DFT results

Calculations on Ga2Al6N4Sb3As (Cm) with r²SCAN yield a shortest distance from Sb to its first shell of neighbours of 2.701 Å and a longest distance from Sb to its first shell of neighbours of 2.999 Å.
Calculations on Al<sub>2</sub>In<sub>3</sub>PSb<sub>4</sub> (#5) with HSE06 yield a shortest distance from Sb to its first shell of neighbours of 2.674 Å and a longest distance from Sb to its first shell of neighbours of 2.829 Å.
Calculations on CuSn2Sb3 (Cc) with r²SCAN yield a shortest distance from Sb to its first shell of neighbours of 2.528 Å and a longest distance from Sb to its first shell of neighbours of 2.873 Å.
With r²SCAN, we obtain for AuSi4Sb2 (C2/m) a shortest distance from Sb to its first shell of neighbours of 2.613 Å and a longest distance from Sb to its first shell of neighbours of 3.001 Å.
With r²SCAN, we obtain for As<sub>2</sub>BaSb (#12) a shortest distance from Sb to its first shell of neighbours of 2.646 Å and a longest distance from Sb to its first shell of neighbours of 2.850 Å.
With r²SCAN, we obtain for Bi<sub>2</sub>In<sub>5</sub>P<sub>2</sub>Sb (#5) a shortest distance from Sb to its first shell of neighbours of 2.828 Å and a longest distance from Sb to its first shell of neighbours of 2.853 Å.